| Formula | Symmetry | Theory | v_L (polycrystal) [km/s] | Transverse elastic wave velocity in the polycrystal [km/s] | Θ_D (elastic) [K] | experiment |
|---|---|---|---|---|---|---|
| HgTe | F-43m | r2SCAN meta-GGA | 2.757 | 1.336 | 135.9 | longitudinal speed of sound 2.76 km/s (298 K), Debye temperature 142.8 K (from elastic constants, limit T to 0 K) |